{"formula": "an O vacancy near the interface of amorphous SiO2 on β-Ga2O3(010)", "case": "3.7 Å into the β-Ga2O3 from interface 1, at a site bonded to 3 Ga", "xc": "HSE", "remark": "one site in one model; a metastable level; this method missed its lab check", "(+2/+1) trap energy level above the β-Ga2O3 valence band (ET − EV) [eV]": 3.34, "transition level below conduction band of β-Ga2O3 (+2/+1) [eV]": 0.85, "E(+2/+1) − EV, with EV of amorphous SiO2 [eV]": 3.81, "trap depth below the conduction band of amorphous SiO2, +2/+1 transition [eV]": 3.66, "(+1/0) trap energy level above the β-Ga2O3 valence band (ET − EV) [eV]": 2.82, "transition level below conduction band of β-Ga2O3 (+1/0) [eV]": 1.37}